Within r2SCAN, MnFe$_8$ (I4/mmm) is found to have an interband ε2 (0.5 eV) of 67, an interband ε2 (0.75 eV) of 57, an interband ε2 (1 eV) of 44, an interband ε2 (1.25 eV) of 33, an interband ε2 (1.5 eV) of 30 and an interband ε2 (2 eV) of 26.
Bi$_2$Cu$_2$InO$_4$S$_2$ (I4/mmm) was studied in r²SCAN+rVV10, where its interband ε2 (0.5 eV) equals 9.6, its interband ε2 (0.75 eV) equals 0.48, its interband ε2 (1 eV) equals 0.28, its interband ε2 (1.25 eV) equals 0.35, its interband ε2 (1.5 eV) equals 1.7 and its interband ε2 (2 eV) equals 1.2.
Within r2SCAN, NbPt$_8$ (I4/mmm) is found to have an interband ε2 (3 eV) of 20 and an interband ε2 (5 eV) of 6.7.
RhIrBi6 (P-1) was studied in r²SCAN+rVV10, where its interband ε2 (0.5 eV) equals 61, its interband ε2 (0.75 eV) equals 47, its interband ε2 (1 eV) equals 46, its interband ε2 (1.25 eV) equals 40, its interband ε2 (1.5 eV) equals 36 and its interband ε2 (2 eV) equals 31.
Within r2SCAN, EuIn4 (C2/m) is found to have an interband ε2 (0.5 eV) of 76, an interband ε2 (0.75 eV) of 56, an interband ε2 (1 eV) of 51, an interband ε2 (1.25 eV) of 38, an interband ε2 (1.5 eV) of 33 and an interband ε2 (2 eV) of 31.
BaSrMg2Bi4 (I4mm) was studied in r²SCAN+rVV10, where its interband ε2 (3 eV) equals 15 and its interband ε2 (5 eV) equals 8.1.
Within r²SCAN+U, BaW$_{16}$O$_{42}$(P$_2$O$_7$)$_2$ (C2/m) is found to have an interband ε2 (0.5 eV) of 6.8, an interband ε2 (0.75 eV) of 8.3, an interband ε2 (1 eV) of 10, an interband ε2 (1.25 eV) of 8.4, an interband ε2 (1.5 eV) of 1.5 and an interband ε2 (2 eV) of 0.15.
Within r2SCAN, CaYMgAl (F-43m) is found to have an interband ε2 (3 eV) of 13 and an interband ε2 (5 eV) of 3.4.
PtSiBi (R-3m) was studied in r²SCAN+rVV10, where its interband ε2 (0.5 eV) equals 61, its interband ε2 (0.75 eV) equals 33, its interband ε2 (1 eV) equals 20, its interband ε2 (1.25 eV) equals 16, its interband ε2 (1.5 eV) equals 23 and its interband ε2 (2 eV) equals 18.
Within r2SCAN, Cu4GaSn (Cmcm) is found to have an interband ε2 (0.5 eV) of 108, an interband ε2 (0.75 eV) of 72, an interband ε2 (1 eV) of 50, an interband ε2 (1.25 eV) of 34, an interband ε2 (1.5 eV) of 25 and an interband ε2 (2 eV) of 15.
VZnAl$_2$ (I-4m2) was studied in r2SCAN, where its interband ε2 (3 eV) equals 17 and its interband ε2 (5 eV) equals 18.
Within r2SCAN, Pd$_3$PtCu$_3$ (R-3) is found to have an interband ε2 (0.5 eV) of 105, an interband ε2 (0.75 eV) of 73, an interband ε2 (1 eV) of 49, an interband ε2 (1.25 eV) of 38, an interband ε2 (1.5 eV) of 29 and an interband ε2 (2 eV) of 18.
Mg$_2$CuAg (P4/mmm) was studied in r2SCAN, where its interband ε2 (3 eV) equals 4.2 and its interband ε2 (5 eV) equals 2.5.
Ca2PtSn3 (Cm) was studied in r2SCAN, where its interband ε2 (0.5 eV) equals 35, its interband ε2 (0.75 eV) equals 38, its interband ε2 (1 eV) equals 32, its interband ε2 (1.25 eV) equals 27, its interband ε2 (1.5 eV) equals 23 and its interband ε2 (2 eV) equals 23.
Within r2SCAN, TiZnAl$_2$ (P4/mmm) is found to have an interband ε2 (3 eV) of 12 and an interband ε2 (5 eV) of 18.
IrPd2Al2 (Cmmm) was studied in r2SCAN, where its interband ε2 (0.5 eV) equals 16, its interband ε2 (0.75 eV) equals 7.8, its interband ε2 (1 eV) equals 16, its interband ε2 (1.25 eV) equals 24, its interband ε2 (1.5 eV) equals 23 and its interband ε2 (2 eV) equals 16.
Sr$_5$Cd$_4$In (P4/mmm) was studied in r2SCAN, where its interband ε2 (0.5 eV) equals 67, its interband ε2 (0.75 eV) equals 27, its interband ε2 (1 eV) equals 13, its interband ε2 (1.25 eV) equals 9.4, its interband ε2 (1.5 eV) equals 8.6 and its interband ε2 (2 eV) equals 12.
La4BiTe2Se (P2/m) was studied in r²SCAN+rVV10, where its interband ε2 (0.5 eV) equals 44, its interband ε2 (0.75 eV) equals 16, its interband ε2 (1 eV) equals 5.6, its interband ε2 (1.25 eV) equals 3.2, its interband ε2 (1.5 eV) equals 2.7 and its interband ε2 (2 eV) equals 4.2.
Within r²SCAN+rVV10, SrCa2YSe4 (P2/m) is found to have an interband ε2 (3 eV) of 0.22 and an interband ε2 (5 eV) of 5.4.
HfTaNb$_2$ (Fm-3m) was studied in r2SCAN, where its interband ε2 (0.5 eV) equals 65, its interband ε2 (0.75 eV) equals 25, its interband ε2 (1 eV) equals 19, its interband ε2 (1.25 eV) equals 16, its interband ε2 (1.5 eV) equals 11 and its interband ε2 (2 eV) equals 6.1.
shandite Co$_3$Sn$_2$S$_2$ was studied in r2SCAN, where its interband ε2 (0.5 eV) equals 27, its interband ε2 (0.75 eV) equals 11, its interband ε2 (1 eV) equals 14, its interband ε2 (1.25 eV) equals 22, its interband ε2 (1.5 eV) equals 23 and its interband ε2 (2 eV) equals 15.
Within r²SCAN+rVV10, Ba5InBr5 (C2/m) is found to have an interband ε2 (3 eV) of 2.2 and an interband ε2 (5 eV) of 1.9.
LaGa$_5$ (I4/mmm) was studied in r2SCAN, where its interband ε2 (3 eV) equals 22 and its interband ε2 (5 eV) equals 6.9.
Ca$_2$YNi$_6$Zn$_9$ (P6/mmm) was studied in r2SCAN, where its interband ε2 (3 eV) equals 12 and its interband ε2 (5 eV) equals 4.3.
Within r2SCAN, ErAuAl (Pnma) is found to have an interband ε2 (3 eV) of 9.1 and an interband ε2 (5 eV) of 8.6.
Ca$_2$Ru$_2$SnSi (P4mm) was studied in r2SCAN, where its interband ε2 (0.5 eV) equals 8.2, its interband ε2 (0.75 eV) equals 22, its interband ε2 (1 eV) equals 37, its interband ε2 (1.25 eV) equals 16, its interband ε2 (1.5 eV) equals 18 and its interband ε2 (2 eV) equals 15.
Within r2SCAN, double perovskite Ba$_2$YReO$_6$ is found to have an interband ε2 (0.5 eV) of 0.77, an interband ε2 (0.75 eV) of 0.19, an interband ε2 (1 eV) of 0.05, an interband ε2 (1.25 eV) of 0.00, an interband ε2 (1.5 eV) of 0.00 and an interband ε2 (2 eV) of 0.00.
Within r²SCAN+rVV10, Sr$_3$Sc$_2$Bi$_4$ (C2/m) is found to have an interband ε2 (3 eV) of 9.1 and an interband ε2 (5 eV) of 8.8.
Nb$_3$W$_2$Mo$_2$ (P-1) was studied in r2SCAN, where its interband ε2 (3 eV) equals 19 and its interband ε2 (5 eV) equals 23.
Within r2SCAN, RuRhGaGe (F-43m) is found to have an interband ε2 (3 eV) of 9.6 and an interband ε2 (5 eV) of 5.7.
Within r2SCAN, In15Sn4Bi (P4/mmm) is found to have an interband ε2 (0.5 eV) of 104, an interband ε2 (0.75 eV) of 84, an interband ε2 (1 eV) of 55, an interband ε2 (1.25 eV) of 36, an interband ε2 (1.5 eV) of 27 and an interband ε2 (2 eV) of 21.
Within r2SCAN, YAu4Bi (P6/mmm) is found to have an interband ε2 (3 eV) of 6.7 and an interband ε2 (5 eV) of 7.7.